First-principles data

| compound | space group | method | theoretical band gap [eV] |
|---|---|---|---|
| Ba2LaPaAs4 | P2/m | HSE06 hybrid DFT | 0.47 |
| NaTl2NpTe4 | P2/m | HSE06 hybrid DFT | 0.00 |
| Y3Mg3RhGa2 | P-62m | r2SCAN meta-GGA | 0.00 |
| Rb<sub>2</sub>PtS<sub>2</sub> | Cmc2<sub>1</sub> | HSE06 hybrid DFT | 2.41 |